At the RPBE level, SiSn [No. 119] shows a mean density of states in a window of roughly ±0.2 eV centred on E_F of 0.398 states/eV per atom and a ⟨v_F⟩ of 12.47 10⁵ m/s. At the DFT-PBEsol level, CdCoO2 [No. 166] shows a mean density of states in a window of roughly ±0.2 eV centred on E_F of 0.953 states/eV per atom, a ⟨v_F⟩ of 0.984 10⁵ m/s, a spin polarisation of the electronic states near the Fermi level of -98.12 % and a maximum site-projected spin moment of 2.490 μB. At the PBE+D2 level, Co3Pd2Ni3 [No. 6] shows a mean density of states in a window of roughly ±0.2 eV centred on E_F of 1.254 states/eV per atom, a spin polarisation of the electronic states near the Fermi level of -76.29 % and a maximum site-projected spin moment of 1.940 μB. According to DFT (LDA), RhPtO4 [No. 65] (-1.5% uniaxial strain along [010]) (remark: doubtful: the average over energy may be far from the value at the Fermi level itself, and can even change the other way) has a mean density of states in a window of roughly ±0.2 eV centred on E_F of 0.672 states/eV per atom. According to LAK, Co4PtGe [No. 187] has a mean density of states in a window of roughly ±0.2 eV centred on E_F of 0.868 states/eV per atom, a spin polarisation of the electronic states near the Fermi level of -66.39 % and a maximum site-projected spin moment of 2.054 μB. According to DFT-PBE, CoPt2Ni2Si4 [No. 156] (+1% uniaxial strain along [0001]) has a mean density of states in a window of roughly ±0.2 eV centred on E_F of 0.492 states/eV per atom, a strain energy per atom of 0.540 meV per atom and an axial stress under uniaxial loading (tensile positive) of 1.176 GPa. At the DFT-PBE level, CoPdSi2 [P21] (+1.6% biaxial strain in the (001) plane) shows a mean density of states in a window of roughly ±0.2 eV centred on E_F of 0.447 states/eV per atom, a strain energy per atom of 3.767 meV per atom and an average in-plane stress (tensile positive) of 2.937 GPa. At the DFT-PBEsol level, SnCdS2 [No. 123] (+1% uniaxial strain along [100]) shows a mean density of states in a window of roughly ±0.2 eV centred on E_F of 0.189 states/eV per atom, a ⟨v_F⟩ of 6.659 10⁵ m/s, a strain energy per atom of 0.312 meV per atom and an axial stress under uniaxial loading (tensile positive) of 0.581 GPa.